First-principles data

Formula; Space group; System; Theory; Remark; Result
the reaction AlHBr2* → AlHBr* + Br* on Mo(110); -; -; optB88-vdW//rev-vdW-DF2; "this method puts whole depositions too far uphill; a bond is so stretched that an adsorbate may be little more than its pieces"; ΔrE for separately adsorbed species -0.59 eV
H interstitial in low-density amorphous InGaZnO4 (4.75 g/cm³); -; number of atoms: 168, sample index: 7, Fermi level: CBM, reference: ½H2; DD-PBE0; "a learned potential made the glass; not checked against measurements; includes a lasting rearrangement of the glass"; formation energy of a hydroxyl with two nearby trapped electrons at the most stable site in charge state -1 -1.32 eV
a-MoO3 with 4.1 OH/nm² (Mo native oxide model); -; reaction O-H* + MoOF4 → O-MoOF3* + HF, 1.46 nm² supercell, gas pressure 10 Pa; transition-state theory on ωB97M-V//r2SCAN+rVV10; "r2SCAN+rVV10 missed its lab check on sticking probabilities; a lower path may exist; from a constrained structure, not a true saddle; one patch of a glass that a learned potential made; with estimated vibrations"; "Arrhenius Ea of the reaction from the adsorbed state at 250 °C 0.79 eV; log10(k/s⁻¹) from the adsorbed state at 250 °C 5.4; log10 γ (γ = reaction probability per collision) at 250 °C -5.1"
SiH2Cl2 adsorbed on the fluorinated α-Al2O3(0001) surface with a bridging F density of 15.3 nm⁻²; -; undissociated, 0.73 molecules/nm²; HSE06-D3//r2SCAN+rVV10; not checked against measurements; adsorption energy (negative if bound) -0.38 eV
Si(111), with one H on each top Si atom; -; etch step (*Si)GeI3 + I2(g) → *SiI + GeI4(g) (I2 breaking the last Ge-Si back bond), 1.15 nm² cell; r2SCAN+rVV10; not checked against measurements; overall reaction energy, separated reactants to separated products -1.20 eV
aqueous cleavage of the Si-C bond of Si(OH)3-CH2Cl (a cluster model of a low-k film, as made or after a plasma) by water; -; in neat water with 3 additional explicit waters, associative route; LC-ωPBE-D3(BJ)/SMD//B3LYP-D4; this method missed its lab check; "G_rel of the reactant complex (RC) at 25 °C, with the infinitely separated reactants set to zero 9.3 kJ mol⁻¹; free energy of the adduct intermediate relative to the isolated reactants at 25 °C 59.7 kJ mol⁻¹; G_rel of TS2 (Si–C scission + 2 H transfers, 25 °C, zero at isolated reactants) 183.9 kJ mol⁻¹; relative free energy of the product complex (PC) at 25 °C, with the sum of the isolated reactants set to zero -81.5 kJ mol⁻¹"
CdS (cadmium sulfide); P63mc, no. 186; 1/3[2-1-10](0001) slip, on the shuffle plane; r²SCAN; not checked against measurements; "unstable stacking energy, atoms relaxed laterally as well as along the fault normal 487 mJ/m²; normalised shear displacement at the peak of the γ-line, relaxed laterally and along the normal 0.5"
ZrO2 + 6.25 at.% Ge (cation basis), orthorhombic Pbca, antipolar; -; cell and ions relaxed to zero stress, single Zr30Ge2O64 SQS cell; r²SCAN; not checked against measurements; energy relative to the polar o-phase (Pca2_1) 21.9 meV per formula unit
SiHMe3 adsorbed on fluorinated monoclinic HfO2(-111), with 18.3 F per nm²; -; undissociated, 0.76 molecules/nm²; RPBE-D3//r2SCAN+rVV10; "not checked against measurements; the surface is metastable, as it has a lower form; a bond of the surface opens"; adsorption energy (negative if bound) -0.66 eV
monoclinic gallium oxide; -; W replacing Ga, charge +2, spin 1/2, on the Ga site with 6 O at a mean 2.00 Å, about Cs symmetry, nucleus: O with 1 W at 1.91 Å and 2 Ga at 1.93 Å, 1.91 Å from the atom with the most spin; r2SCAN on HSE06 geometries; -; "¹⁷O quadrupole coupling constant 3.73 MHz; local spin population from Voronoi analysis -0.006 electrons"
a-InGaZnO (In:Ga:Zn = 3:1:2); -; "H atom (neighbours In at 1.86 Å (which has 4 O), In at 2.01 Å (5 O); nearest O at 2.75 and 2.77 Å) at an O vacancy holding two H (charge +1; as two H on metals; the missing O was bonded to 2 In, 1 Ga and 1 Zn; nearest metals In at 2.1 Å, In at 2.1 Å, Ga at 2.3 Å, Zn at 2.8 Å and Ga at 3.3 Å)"; HSE06 on r2SCAN geometries; "a learned potential made the glass; this form is never the stable one in HSE06"; "¹H isotropic hyperfine coupling constant 2.6 MHz; principal value of A(¹H) with the smallest magnitude 0.4 MHz; principal ¹H hyperfine coupling constant of intermediate magnitude 0.9 MHz; principal value of A(¹H) with the largest magnitude 6.5 MHz"
single Ru atom adsorbed on TiN(111) with a monolayer of NH in the positions the next N layer would occupy; -; -; RPBE; "the same calculation in r2SCAN+rVV10 missed its lab check on barriers; the adatom is metastable, as it's lower once it enters or rearranges the surface; it may sink or react before it hops; it has partly or wholly broken a bond of the surface; an idealized termination"; lowest hopping diffusion barrier 1.391 eV
amorphous SiO2 with a free OH coverage of 1.4 per nm²; -; ligand transfer O* + SO2Cl2 → O-SO2Cl* + Cl*, which hands Cl to a top Si atom (originally bonded to 4 O), surface unit cell of 1.45 nm²; transition-state theory on ωB97M-V//r2SCAN+rVV10; "not checked against measurements; one patch of a glass that a learned potential made; the site is in a strained three-membered ring; the surface is metastable, as it has a lower form"; "log10(rate/s⁻¹) per free site, from the gas at 1 Torr and 150 °C -22.3; log10(rate/s⁻¹) per free site, from the gas at 1 Torr and 250 °C -17.9; log10(rate/s⁻¹) per free site, from the gas at 1 Torr and 350 °C -15.0; log10 of the surface reaction rate constant in s⁻¹ at 150 °C, from the adsorbed state -17.7; log10 of the surface reaction rate constant in s⁻¹ at 250 °C, from the adsorbed state -12.0; log10 of the surface reaction rate constant in s⁻¹ at 350 °C, from the adsorbed state -8.1"
reaction HMe-amd* → Me-amd* + H* on Al-terminated θ-CuAl2(001); -; HMe-amd: N,N'-dimethylacetamidine, Me-amd: N,N'-dimethylacetamidinate; optB88-vdW//rev-vdW-DF2; not checked against measurements; ΔrE for separately adsorbed species -0.20 eV
an N vacancy near the interface of Al2O3 on GaN(0001); -; 0.9 Å into the GaN from interface 2, the N face, (000-1), of GaN against Al2O3, at a site bonded to 1 Al + 3 Ga; HISS; "one site in one model; the same calculation in HSE06 missed its lab check"; "spacing of the (q/q−1) and (q+1/q) charge transition levels, U_eff = ε(q/q−1) − ε(q+1/q), at q = +1 2.75 eV; spacing of the (q/q−1) and (q+1/q) charge transition levels, U_eff = ε(q/q−1) − ε(q+1/q), at q = 0 0.48 eV"
paolovite (Pd2Sn); -; r2SCAN-optimized geometry with lattice parameters b < a < c; r2SCAN + Boltzmann transport with a constant mean free path; this method missed its lab check; "apparent carrier concentration from the magnitude of the mean Hall coefficient at 295 K 5.74 ×10²² cm⁻³; μH(295 K) per nm of mean free path 0.770 cm²/(V s)"